Computed values

Q: What does PBEsol give for NaZnSeH (R-3m) ((11-20) biaxial strain, ε = -0.75%)?
A: The volume per atom is 17.8 Å³ per atom.